Calculated properties

## Ba5Re3O18N (P63cm)
HSE06 hybrid DFT results
calculated Eg (direct): 3.99 eV
calculated band-gap energy (incl. SOC): 3.97 eV
calculated smallest direct gap including spin–orbit coupling (SOC): 3.98 eV

## BiSr3O6 (P21/c)
HSE06 hybrid DFT results
calculated Eg (direct): 0.19 eV

## Tl5NaBr6 (C2/m)
HSE06 hybrid DFT results
calculated Eg (direct): 3.10 eV
calculated band-gap energy (incl. SOC): 2.81 eV
calculated smallest direct gap including spin–orbit coupling (SOC): 2.86 eV

## RbReF8 (P4/nmm)
HSE06 hybrid DFT results
calculated Eg (direct): 3.70 eV
calculated band-gap energy (incl. SOC): 3.66 eV
calculated smallest direct gap including spin–orbit coupling (SOC): 3.69 eV

## Pr(ClO3)3·2H2O (P212121)
HSE06 hybrid DFT results
remark: 4f levels left out
calculated Eg (direct): 6.97 eV

## ScCuLi2O4 (I-4m2)
HSE06 hybrid DFT results
calculated Eg (direct): 1.85 eV

## SrAs (Pbca)
HSE06 hybrid DFT results
calculated Eg (direct): 1.26 eV
calculated band-gap energy (incl. SOC): 1.17 eV

## SnFe2MgO6 (R3)
r2SCAN+U results
calculated Eg (direct): 2.80 eV
calculated band-gap energy (incl. SOC): 2.73 eV